Simulation summary

| Formula | Space group | System | Method | Remark | WF [eV] |
|---|---|---|---|---|---|
| Fe3Pt2Pd | - | thin film exposing the (101) face, ~10 Å thick ({301} of the parent tetragonal lattice) | r²SCAN | - | 4.5 |
| LaPdGeN | P4/nmm | (100) surface, 7.9 Å film | r²SCAN | - | 2.8 |
| Hf2TaSe6 | - | neutral Hf_Ta in a sheet, cell size N_atoms = 36 | HSE06 | - | 5.0 |
| ScTiGe4 | - | (010) film, about 9 Å thick (on the ordered crystal's own axes), with La for the outermost Sc | PBEsol | - | 3.8 |
| (001)-oriented MoIr2 surface | No. 141 | 11.5-Å-thick slab | HLE17 | doubtful: the run may have ended in a false, metastable or unconverged electronic or spin state | 5.4 |
| (100)-oriented SrMgGaGe2 surface | No. 119 | 8.6-Å-thick slab | rev-vdW-DF2 | - | 3.7 |
| (10-10)-oriented LaCu3Ge2 surface | No. 194 | 7.1-Å-thick slab | HSE06 | - | 3.5 |
| (110)-oriented MgScZnIn surface | No. 216 | 16.8-Å-thick slab | LDA | - | 3.9 |
| (100)-oriented LaZn4 surface | No. 63 | 12.5-Å-thick slab | HSE06 | - | 3.7 |
| (100)-oriented CaNbIr2Al surface | No. 119 | 8.3-Å-thick slab | r²SCAN | - | 3.8 |
| Y2OBr2 | No. 12 | nanosheet, 2-layer | LDA | - | 4.5 |
| (100)-oriented TaW6 surface | No. 139 | 4.8-Å-thick slab | HSE03 | - | 4.1 |
| (110)-oriented ZrNb4Mn5 surface | No. 123 | 8.6-Å-thick slab | PBEsol | - | 4.5 |
| (11-20)-oriented InGa4Bi surface | No. 191 | 9.5-Å-thick slab | PBEsol+D3 | - | 4.1 |
| (101)-oriented Au2In surface | No. 140 | 6.8-Å-thick slab | HSE12s | - | 4.4 |
| VHfTaC3 | I4mm | (110) surface, 8.8 Å film | r2SCAN+D3(BJ) | - | 3.5 |